Compound  Space group  Theory  Electron occupation of the 6s subshell per thallium atom  Occupied Tl 6s band centre relative to the VBM [eV]  Electron occupation of the 6p subshell per thallium atom  Occupied Tl 6p band centre relative to the VBM [eV]  Electron occupation of the 4d subshell per ruthenium atom  Occupied Ru 4d band centre relative to the VBM [eV]
RuTlTeO6  P312  r2SCAN meta-GGA  1.9  -2.29  0.4  -3.26  5.6  -4.16